Computed values

crystal, case, theory, result
"the first transition state in the aqueous cleavage of the Si-C bond of SiF3-CH2NH2 (a cluster model of a low-k film, as made or after a plasma) by HF", "3 further explicit waters, etchant at 1 mol/L, associative path; at this point: Si-O forms and H transfer", ωB97M-V/SMD//B3LYP-D4, Wiberg bond order (WBO) of the silicon–carbon bond to the leaving group 0.79; IAO atomic charge at the Si centre 2.03 e; IAO charge on the leaving C -0.61 e; Wiberg index of the developing Si···O bond 0.03
"first intermediate in the aqueous cleavage of the Si-C bond of SiF3-CH2Cl (a cluster model of a low-k film, as made or after a plasma) by OH⁻", "3 further explicit waters, etchant at 1 mol/L, associative path; at this point: adduct", ωB97M-V/SMD//B3LYP-D4, Wiberg bond order (WBO) of the silicon–carbon bond to the leaving group 0.71; IAO atomic charge at the Si centre 1.92 e; IAO charge on the leaving C -0.69 e; WBI of the newly formed Si–O bond 0.70